Simulation summary

SnZnAu14 (P4/mmm) by r2SCAN -> R(450 nm) 50 %, R(550 nm) 65 %, R(633 nm) 77 %, R(650 nm) 79 %
dhcp Pd (P63/mmc) by r2SCAN -> R(450 nm) 65 %, R(550 nm) 70 %, R(633 nm) 70 %, R(650 nm) 71 %
Al5Ni (I4/mcm) by r2SCAN -> R(450 nm) 71 %, R(550 nm) 69 %, R(633 nm) 67 %, R(650 nm) 67 %
IrMg3 (P63cm) by r2SCAN -> R(450 nm) 57 %, R(550 nm) 58 %, R(633 nm) 56 %, R(650 nm) 55 %
CuPd3Ge2 (Ibam) by r2SCAN -> R(450 nm) 48 %, R(550 nm) 52 %, R(633 nm) 59 %, R(650 nm) 59 %
Ga3AuSr3Ge2 (P-62m) by r2SCAN -> R(450 nm) 52 %, R(550 nm) 63 %, R(633 nm) 64 %, R(650 nm) 63 %
InPdTm (P-62m) by r2SCAN -> R(450 nm) 50 %, R(550 nm) 46 %, R(633 nm) 51 %, R(650 nm) 52 %
DyAgSb2 (P4/nmm) by r2SCAN -> R(450 nm) 46 %, R(550 nm) 45 %, R(633 nm) 46 %, R(650 nm) 46 %
WVZr (Imma) by r2SCAN -> R(450 nm) 60 %, R(550 nm) 64 %, R(633 nm) 61 %, R(650 nm) 61 %
Zn15Rh2Sc2 (R-3m) by r2SCAN -> R(450 nm) 51 %, R(550 nm) 58 %, R(633 nm) 64 %, R(650 nm) 65 %
ScCu2Se3 (C2/m) by r2SCAN -> R(450 nm) 33 %, R(550 nm) 27 %, R(633 nm) 25 %, R(650 nm) 25 %
Al6Ga2Cu (Immm) by r2SCAN -> R(450 nm) 77 %, R(550 nm) 69 %, R(633 nm) 58 %, R(650 nm) 56 %